{"compound": "InVSe2", "space_group": "P-6m2", "system": "+0.75% shear strain between [0001] and [1-100]", "method": "DFT (r2SCAN)", "mean NN distance [angstrom]": 2.594, "shortest Se nearest-neighbour distance [angstrom]": 2.469, "maximum distance from Se to its first-shell neighbors [angstrom]": 2.470}
{"compound": "Hf2Sn", "space_group": "I4/mmm", "method": "DFT (PBEsol)", "average volume per atom [Å3/atom]": 21.2}
{"compound": "rhombohedral AgBiSTe", "space_group": "R3m", "method": "DFT (LDA)", "GH [GPa]": 25.44, "VRH Young's modulus [GPa]": 68.24, "elastic stiffness coefficient c11 [GPa]": 112.9, "elastic stiffness coefficient c12 [GPa]": 53.52, "elastic stiffness coefficient c13 [GPa]": 56.99, "elastic stiffness coefficient c33 [GPa]": 88.54}
{"compound": "orthorhombic Mg2Au3Zn3", "space_group": "Amm2", "method": "r2SCAN+SOC", "density of states within about 0.2 eV of the Fermi energy [states/eV per atom]": 0.222}
{"compound": "MgCN2", "space_group": "Pnma", "method": "DFT (r2SCAN)", "calculated minimum direct energy gap [eV]": 4.886}
{"compound": "trigonal Cs3F2Cl", "space_group": "P-3m1", "method": "SevenNet-0+D3(BJ) (machine-learned potential)", "heat of formation [eV atom⁻¹]": -2.50}
{"compound": "rhombohedral Be3CdS3Se", "space_group": "R3m", "method": "DFT (PBEsol)", "heat of formation [eV atom⁻¹]": -0.81}
{"compound": "triclinic Bi4O7", "space_group": "P-1", "system": "-3% biaxial strain in the (100) plane", "method": "r2SCAN+D4", "ε∞ (isotropic average)": 6.262, "static refractive index n(0) averaged over directions": 2.502}
{"compound": "tetragonal Hf3ZrRh2", "space_group": "P4/mmm", "method": "DFT (PBEsol)", "ab-plane ρ × λ [10⁻¹⁶ Ω m²]": 9.879, "ρλ along the c-axis [10⁻¹⁶ Ω m²]": 22.44, "ν (Hill average)": 0.327, "longitudinal wave velocity of the polycrystalline aggregate [km s⁻¹]": 4.268, "polycrystalline transverse sound velocity [km s⁻¹]": 2.166, "Debye temperature derived from elastic moduli [K]": 273.6}
{"compound": "tetragonal YTaAs", "space_group": "I4/mmm", "method": "PET-OMAD-S (machine-learned potential)", "bulk modulus B [GPa]": 114}
{"compound": "Mg3Y2Hf", "space_group": "P4/mmm", "method": "optB88-vdW", "calculated band gap [eV]": 0.00}
{"compound": "BaMgPF", "space_group": "P4/nmm", "system": "on the lattice of BaMgAsF", "method": "SCAN", "calculated band gap [eV]": 2.13}
{"compound": "tetragonal SbSO", "space_group": "I4/mmm", "system": "-1% uniaxial strain along [110]", "method": "HISS", "remark": "doubtful", "calculated minimum direct energy gap [eV]": 1.640}
{"compound": "rhombohedral In3AlS6", "space_group": "R3", "method": "DFT (r2SCAN)", "me* [m₀]": 0.13}
{"compound": "Ni2Ga2Al", "space_group": "P-3m1", "method": "DFT (PBEsol)", "ρ(300 K) [μΩ·cm]": 6.2}
{"compound": "cubic platinum diantimonide", "space_group": "Fm-3m", "method": "DFT (PBEsol)", "remark": "doubtful", "average Fermi velocity [10⁵ m/s]": 7.248}